substitutional rhenium on an palladium site in a-Pd80Si20, average over sites by PBEsol on r²SCAN geometries (remark: the same calculation in r2SCAN missed its lab check; a learned potential made the glass; some hops differ from the host atom's; only 1 site gave a value; sites were chosen for an easy hop of the host's atom) -> activation energy of the vacancy hop relative to Pd's own (barrier difference less binding) 0.37 eV
aqueous oxidation of the Si-Si bond of SiH2(NH2)-SiH3 (a cluster model of silicon-rich nitride) by H2O2, multistep oxidation in 1 M etchant with 3 extra explicit solvent waters by ωB97M-V/SMD//B3LYP-D4 (remark: this method missed its lab check; no saddle was found, so a constrained structure stands in for it) -> electronic energy of the first transition state relative to the separated reactants (Si-O forms) 0.5 kJ/mol
oxygen interstitial (O_i) in a-In-Ga-Zn-O with In:Ga:Zn = 1:2:1 by HSE06 (remark: a learned potential made the glass; not checked against measurements; it may sooner change its charge at most sites; a lower hop is often missed) -> standard deviation over sites of the lowest single-hop barrier (charge 0, the O-O bond passes to another pair of O) 0.26 eV
α-cristobalite SiO2(101) with 4.9 single silanols per nm², band of the antisymmetric Mo-Cl stretch of Cl bonded to Mo (one mode per cell) at the reacting site after the step O-H* + MoCl5 → O-MoCl4* + HCl, 1.6 nm² cell by PBEsol (remark: the product may have lower forms) -> mean length of the stretching bonds 2.236 Å
ZrC (Fm-3m), O trapped at a vacancy of Zr, O next to 5 Zr, host C displaced off the lattice sites by r2SCAN (remark: rough, from a coarse k-mesh) -> relaxation volume 1.3 Å³
N3≡Si• dangling bond near the Si3N4/Al0.25Ga0.75N polar-face interfaces, 1.0 Å into the amorphous Si3N4 from interface 2, the N face, (000-1), of Al0.25Ga0.75N against Si3N4, total charge 0, reaction: Si-H + H2O → Si-OH + H2 by HISS (remark: one path at one site in one model; not checked against measurements) -> energy of the initial state relative to the neutral passivated site alone and H2O in the gas -0.04 eV, energy of the transition state relative to the neutral passivated site alone and H2O in the gas 1.92 eV, energy of the final state relative to the neutral passivated site alone and H2O in the gas 0.29 eV
additional H atom in a-Cu60Zr40, one simulation cell, energetically preferred site, four Zr atoms at 2.05, 2.06, 2.13 and 2.15 Å, ZPE neglected by RPBE on rescaled r²SCAN geometries (remark: the same calculation in r2SCAN missed its lab check on diffusion barriers; a learned potential made the glass) -> solution energy at the most stable site (per atom, from H2 gas) -0.68 eV
acid dissociation equilibrium [Ru(C2H3N3)2(H2O)4]³⁺ ⇌ [Ru(C2H3N3)2(OH)(H2O)3]²⁺ + H⁺ in water, ligand, in any protonation state: 1,2,4-triazole by PBE0-D3(BJ)/SMD//B3LYP-D4 with no outer waters and a literature proton hydration energy (remark: the same calculation in ωB97M-V/SMD missed its lab check; the method's mean absolute error on like measurements is 4.1 log units) -> pKa at 25 °C -3.2